formula & space group & case & theory & remark & result \\
\hline
wurtzite GaN & - & interstitial rhodium, charge +2, spin 1/2, about Cs symmetry, nucleus: N with 4 Ga at 1.94 to 2.06 Å and 1 Rh at 2.28 Å, 2.28 Å from the atom with the most spin & r²SCAN on HSE06 geometries & in a test radical the isotropic part was over 25% off the all-electron value & isotropic ¹⁴N hyperfine coupling a 43.8 MHz; axial ¹⁴N hyperfine coupling b (A∥ = a + 2b) 5.19 MHz \\
wurtzite AlN & P63mc & defect pair of a substitutional yttrium impurity at the aluminum site and a substitutional hafnium impurity at the aluminum site, charge -1, spin 1, about Cs symmetry, nucleus: N with 2 Al at 1.80 Å, 1 Hf at 2.12 Å and 1 Y at 2.20 Å, 2.12 Å from the atom with the most spin & hybrid DFT (HSE06) & - & isotropic ¹⁴N hyperfine coupling a -0.66 MHz; axial ¹⁴N hyperfine coupling b (A∥ = a + 2b) -0.98 MHz; quadrupole coupling eQVzz/h of ¹⁴N -1.00 MHz; field-gradient asymmetry η 0.08; net spin on the atom (in its Voronoi cell) 0.118 electrons; net p spin on the atom (in its PAW sphere) 0.021 electrons \\
BN & F-43m & C on N's site next to Mg on B's site, charge +1, spin 1/2, about C1 symmetry, nucleus: N with 3 B at 1.50 to 1.52 Å and 1 Mg at 1.86 Å, 2.91 Å from the atom with the most spin & r²SCAN on HSE06 geometries & probably depends on the cell's size; in a test radical the isotropic part was over 25% off the all-electron value & isotropic ¹⁴N hyperfine coupling a 2.93 MHz; axial ¹⁴N hyperfine coupling b (A∥ = a + 2b) 3.40 MHz \\